Simulation summary

InAl7N5AsP2 (Pm), +1% uniaxial strain along [010] / HSE06 / volume: 14.5 Å³/atom